Simulation summary

- amorphous InGaZnO₄ with a low mass density of 5.24 g cm⁻³, Zn atom (bonded to 4 O; 2.80 Å from the defect) at interstitial H (charge +1; as a hydroxyl; nearest metals Zn at 2.4 Å, In at 2.6 Å, Zn at 2.6 Å, Zn at 2.8 Å and In at 2.9 Å): HSE06 on r2SCAN geometries (remark: such values missed their lab check; a learned potential made the glass) quadrupole coupling C_Q of ⁶⁷Zn -23.0 MHz